{"formula": "Bi3Se4", "sg": "R-3m, no. 166", "case": "free-standing 2D crystal, 1-layer-thick film", "xc": "PET-MAD-S 1.6 (machine-learned potential)", "remark": "doubtful: it includes the strain energy of another functional's geometry", "formation energy per atom [eV atom⁻¹]": -0.3}
{"formula": "ZrTiSi2", "sg": "Pmc2_1, no. 26", "xc": "PET-MAD-S 1.6 (machine-learned potential)", "formation energy per atom [eV atom⁻¹]": -0.9}